Q: What does HSE06-D3(BJ)//r²SCAN+rVV10 give for the reaction O-Si(NCO)3* + H2O → O-Si(NCO)2(OH)* + HNCO (co-reactant's ligand exchange; following O-H* + Si(NCO)4 → O-Si(NCO)3* + HNCO; the grafted Si is bonded to one O of the surface) on amorphous SiO2 with a surface OH density of 4.1 nm⁻² (lateral cell size 1.45 nm²) (remark: one patch of a glass that a learned potential made)?
A: The E_LUMO − E_vac of the slab after reaction, with any gaseous byproduct removed is -1.56 eV.

Task: estimate the HSE06-D3(BJ)//r²SCAN+rVV10 result for the reaction N-H* + SnMe(NMe2)3 → N-SnMe(NMe2)2* + HNMe2 (first ligand exchange) on β-Si3N4(0001) slab with 6.0 NH2 and 6.0 NH surface sites per nm² (lateral cell size 1.50 nm²).
Answer: E_LUMO − E_vac of the slab after reaction, with any gaseous byproduct removed -0.86 eV

Q: What does r²SCAN+rVV10 give for the etch step (*Ge)2(*SiH)Ge• + CHF3(g) → (*Ge)2(*SiH)GeF + CHF2(g) (the dangling bond taking F from CHF3) on Si0.5Ge0.5(100)-(2×1), with one H on each dimer atom (1.22 nm² cell) (remark: its k-points omit Γ, so the gap may be too wide; one random arrangement of the alloy)?
A: The vacuum-referenced energy of the slab's lowest unoccupied state after reaction and desorption of any volatile product is -3.73 eV.

Q: What does r²SCAN+rVV10 give for the etch step (*Ge)GeF3 + HF(g) → *GeH + GeF4(g) (HF breaking the last Ge-Ge back bond) on Ge(111), with one H on each top Ge atom (1.25 nm² cell) (remark: its k-points omit Γ, so the gap may be too wide)?
A: The vacuum-referenced energy of the slab's lowest unoccupied state after reaction and desorption of any volatile product is -3.20 eV.

Q: What does HSE06-D3(BJ)//r²SCAN+rVV10 give for the reaction PH3(g) + Cl* → PH2* + HCl(g) (exchange with a surface group; the molecule's H atom bonds to the surface group's Cl atom, and the rest of the molecule stays on the surface) at a surface Ga atom on otherwise clean GaP(001)-2×4 with mixed dimers (a neighbouring P bears H, 2.36 nm² cell) (remark: its k-points omit Γ, so the gap may be too wide)?
A: The E_LUMO − E_vac of the slab after reaction, with any gaseous byproduct removed is -3.22 eV.